crystal  space group  functional  volume [Å³/atom]
Mn₄NiSb₅  P6̄m2  r2SCAN  20.7
LiMn(CO₃)₂  P2/c  r²SCAN+U  9.3